rev-vdW-DF2 gives an ordered monolayer of the carboxylic acid C7H6O2 (R-COOH → RCOO* + ½ H2, R = phenyl) on pristine Pd(111) (5.09 molecules per nm², 2 per cell) (remark: this kind of calculation missed its lab check; r2SCAN+rVV10's magnetism here may be an artefact; such changes were mostly too negative; without spin, though the layer may be magnetic) a change in work function on coating of -1.64 eV.

BEEF-vdW on rev-vdW-DF2 geometries gives an ordered monolayer of the thiol C11H24S (R-SH → RS* + H*, R = undecyl, H* on a surface anion) on bare wurtzite ZnO(10-10) (3.98 molecules per nm², 2 per cell) (remark: this kind of calculation missed its lab check; such changes were mostly too negative) a change in work function on coating (the step in the vacuum level, with no band bending) of -0.67 eV.

r2SCAN+rVV10 on rev-vdW-DF2 geometries gives an ordered monolayer of C6H6O (R-OH → RO* + H*, R = phenyl, H* on a surface anion) on pristine MgO(100) (3.79 molecules per nm², 2 per cell) (remark: this kind of calculation missed its lab check; such changes were mostly too negative; protons moved, so the layer isn't quite the equation's product) a change in work function on coating (the step in the vacuum level, with no band bending) of 0.75 eV.

r2SCAN+rVV10 on rev-vdW-DF2 geometries gives an ordered monolayer of the carboxylic acid C11H5F17O2 (R-COOH → RCOO* + ½ H2, R = 1H,1H,2H,2H-perfluorodecyl) on pristine Re(0001) (3.05 molecules per nm², 1 per cell) (remark: this kind of calculation missed its lab check; such changes were mostly too negative) a change in work function on coating of 0.09 eV.

BEEF-vdW on rev-vdW-DF2 geometries predicts that an ordered monolayer of the thiol C12H26S (R-SH → RS* + ½ H2, R = dodecyl) on bare Al(111) (4.15 molecules per nm², 2 per cell) (remark: this kind of calculation missed its lab check; such changes were mostly too negative; a thicker slab binds a little more weakly) has a change in work function on coating of -0.76 eV.

rev-vdW-DF2 predicts that an ordered monolayer of the carboxylic acid C11H5F17O2 (R-COOH → RCOO* + ½ H2, R = 1H,1H,2H,2H-perfluorodecyl) on pristine ZrN(100) (3.18 molecules per nm², 2 per cell) (remark: this kind of calculation missed its lab check; such changes were mostly too negative) has a change in work function on coating of 1.14 eV.

BEEF-vdW on rev-vdW-DF2 geometries predicts that an ordered monolayer of the carboxylic acid C13H10O2 (R-COOH → RCOO* + ½ H2, R = biphenyl-4-yl) on bare Cu(100) (3.94 molecules per nm², 2 per cell) (remark: this kind of calculation missed its lab check; such changes were mostly too negative) has a change in work function on coating of -1.26 eV.

BEEF-vdW on rev-vdW-DF2 geometries gives an ordered monolayer of the phosphonic acid C11H25O4P (R-PO(OH)2 → RPO3H* + ½ H2, R = 11-hydroxyundecyl) on pristine Ag(111) (4.63 molecules per nm², 1 per cell) (remark: this kind of calculation missed its lab check; such changes were mostly too negative) a change in work function on coating of -0.07 eV.

r2SCAN+rVV10 on rev-vdW-DF2 geometries gives an ordered monolayer of the thiol C7H8S (R-SH → RS* + H*, R = benzyl, H* on a surface anion) on pristine GaN(10-10) (4.06 molecules per nm², 2 per cell) (remark: this kind of calculation missed its lab check; such changes were mostly too negative) a change in work function on coating (the step in the vacuum level, with no band bending) of -0.85 eV.

BEEF-vdW on rev-vdW-DF2 geometries predicts that an ordered monolayer of the amine C10H6F17N (R-NH2 → RNH2*, R = 1H,1H,2H,2H-perfluorodecyl) on pristine Au(111) (2.29 molecules per nm², 1 per cell) (remark: this kind of calculation missed its lab check; such changes were mostly too negative; without the herringbone reconstruction) has a change in work function on coating of -0.87 eV.

r2SCAN+rVV10 on rev-vdW-DF2 geometries gives an ordered monolayer of the carboxylic acid C9H18O2 (R-COOH → RCOO* + H*, R = octyl, H* on a surface anion) on pristine AlN(10-10) (4.32 molecules per nm², 2 per cell) (remark: this kind of calculation missed its lab check; such changes were mostly too negative) a change in work function on coating (the step in the vacuum level, with no band bending) of -0.51 eV.

r2SCAN+rVV10 on rev-vdW-DF2 geometries predicts that an ordered monolayer of the carboxylic acid C9H18O2 (R-COOH → RCOO* + H*, R = octyl, H* on a surface anion) on bare tetragonal SrTiO3(001), SrO-ended (4.95 molecules per nm², 3 per cell) (remark: this kind of calculation missed its lab check; such changes were mostly too negative) has a change in work function on coating (the step in the vacuum level, with no band bending) of 2.16 eV.